TM gives AlInSc4N6 (Amm2) a computed E_g of 0.73 eV.